Calculated properties

Formula & Space group & System & Method & Remark & E$_{form}$ [eV] \\
\hline
In5AlAs4Sb2 & P1 & neutral As vacancy (site 4 of 4), 24-atom cell, from the pure elements & HSE06 & doubtful: it includes the strain energy of another functional's geometry & 3.12 \\
Al$_2$AuMg$_8$ & Immm, orthorhombic & neutral hydrogen in an interstitial position, 44-atom supercell, referenced to the pure elements & r²SCAN-L & doubtful: it includes the strain energy of another functional's geometry & 0.02 \\
GaPt$_3$Sr$_4$ & Pmm2, orthorhombic & neutral strontium monovacancy (next to 2 Ga and 5 Pt), 32-atom supercell, referenced to the pure elements & BLYP & doubtful: it includes the strain energy of another functional's geometry & 1.67 \\
AsBi$_2$La$_6$Te$_3$ & P-1, triclinic & neutral tellurium monovacancy (site 1 of 2), 36-atom supercell, referenced to the pure elements & PBEsol & - & 4.14 \\
Ir$_7$Ru & Fm-3m, cubic & neutral ruthenium monovacancy, supercell of 32 atoms, under iridium-rich conditions & HSE06 & doubtful: it includes the strain energy of another functional's geometry & 1.60 \\
Al7P5As2 & R3m & neutral As vacancy (site 1 of 2), 56-atom cell, from the pure elements & MACE-MPA-0 (machine-learned potential) & - & 3.13 \\
S$_4$SeTeZn$_6$ & Cm, monoclinic & neutral selenium self-interstitial, 36-atom supercell, referenced to the pure elements & PBEsol & - & 2.18 \\
Sc2InN3 & C2/c & neutral Sc vacancy (site 1 of 2), 36-atom cell, from the pure elements & r²SCAN & - & 9.88 \\
InMg$_5$ & Cmmm, orthorhombic & neutral magnesium monovacancy (site 3 of 3), supercell of 36 atoms, under indium-rich conditions & HSE06 & doubtful: it includes the strain energy of another functional's geometry & 0.70 \\
WTiSiGe3 & C2 & neutral Ge vacancy (next to 7 Ge, 2 Si, 2 Ti and 3 W), 36-atom cell, from the pure elements & PET-OMat-S (machine-learned potential) & - & 0.87 \\
In$_2$MgSe$_4$ & P-42m, tetragonal & neutral oxygen in an interstitial position, 28-atom supercell, referenced to the pure elements & optB86b-vdW & doubtful: it includes the strain energy of another functional's geometry & -0.89 \\
AlMoNTi & P-3m1, trigonal & neutral aluminum on the titanium site, 32-atom supercell, referenced to the pure elements & r²SCAN+SOC & - & 1.96 \\
Ba2ScPd4Sn3 & P-4m2 & neutral Pd-on-Sn antisite (5-fold site), 30-atom cell, from the pure elements & GAM & doubtful: it includes the strain energy of another functional's geometry & 0.57 \\
GaIn$_2$Se$_3$ & C2/m, monoclinic & neutral gallium on the indium site (next to 1 In and 3 Se), 36-atom supercell, referenced to the pure elements & r²SCAN+D3(BJ)-ATM & doubtful: it includes the strain energy of another functional's geometry & 0.04 \\
MoS$_8$SnZr$_2$ & C2/m, monoclinic & neutral tin on the zirconium site, 24-atom supercell, referenced to the pure elements & MACE-MPA-0 (machine-learned potential) & - & 3.30 \\
AsCd$_2$Sb$_3$Sn$_2$ & C2, monoclinic & neutral cadmium on the arsenic site, 32-atom supercell, referenced to the pure elements & PET-OMat-S (machine-learned potential) & - & 0.99 \\
Co$_3$Ni$_5$ & P2/m, monoclinic & neutral nickel monovacancy (site 3 of 3), supercell of 32 atoms, under nickel-rich conditions & r²SCAN & - & 1.72 \\
Pb2SnS2Se & Pm & neutral O interstitial, 24-atom cell, from the pure elements & LDA & doubtful: it includes the strain energy of another functional's geometry & -1.21 \\
B$_2$MnW$_2$ & P4/mbm, tetragonal & neutral hydrogen in an interstitial position, 30-atom supercell, referenced to the pure elements & HSE06 & not the ground state; doubtful: it includes the strain energy of another functional's geometry & 1.12 \\
FeIrRhSc & F-43m, cubic & neutral iridium monovacancy, 32-atom supercell, referenced to the pure elements & N12 & doubtful: it includes the strain energy of another functional's geometry & 1.44 \\
NiPt$_2$Si$_3$Ti$_3$ & P3m1, trigonal & neutral platinum monovacancy (site 2 of 2), 36-atom supercell, referenced to the pure elements & r²SCAN & - & 3.37 \\
Cu$_4$Ga$_6$La & P-6m2, hexagonal & neutral copper monovacancy (9-fold site), 33-atom supercell, referenced to the pure elements & r²SCAN & - & 0.43 \\
Ga$_2$Mg$_3$O$_8$Sn & Cm, monoclinic & neutral oxygen monovacancy (site 2 of 8), 28-atom supercell, referenced to the pure elements & mBEEF & doubtful: it includes the strain energy of another functional's geometry & 5.00 \\
In$_2$Mg$_3$O$_8$Sn & Cm, monoclinic & neutral magnesium on the indium site (site 1 of 2), 28-atom supercell, referenced to the pure elements & LDA & doubtful: it includes the strain energy of another functional's geometry & -0.05 \\
MgO$_5$TiZr & Cm, monoclinic & neutral zirconium monovacancy (site 2 of 2), 48-atom supercell, referenced to the pure elements & PBEsol & - & 16.32 \\
Ca2AgZn4Ge3 & P-4m2 & neutral Ca vacancy, 30-atom cell, from the pure elements & MACE-MPA-0 (machine-learned potential) & - & 2.47 \\
AtFrMnO$_6$ & P312, trigonal & neutral francium self-interstitial, 27-atom supercell, referenced to the pure elements & PBEsol & not the ground state & -2.23 \\
Ta3WMo8 & P1 & neutral Mo vacancy (site 7 of 8), 24-atom cell, from the pure elements & r²SCAN+SOC & doubtful: it includes the strain energy of another functional's geometry & 3.99 \\
Ga$_2$InRuSc$_4$ & R-3m, rhombohedral & neutral indium on the scandium site (8-fold site), 32-atom supercell, referenced to the pure elements & r²SCAN & - & 1.74 \\
Br$_3$ClOs & Cc, monoclinic & neutral osmium monovacancy, 30-atom supercell, referenced to the pure elements & SevenNet-l3i5 (machine-learned potential) & doubtful: it includes the strain energy of another functional's geometry & 0.99 \\
C$_8$Si$_7$Ti & Cm, monoclinic & neutral carbon monovacancy (site 1 of 8), 32-atom supercell, referenced to the pure elements & PET-OMat-S+D3(BJ) (machine-learned potential) & - & 3.30 \\
monoclinic P$_2$W & - & neutral phosphorus self-interstitial, supercell of 36 atoms, under tungsten-rich conditions & PET-OMat-S (machine-learned potential) & - & 4.65 \\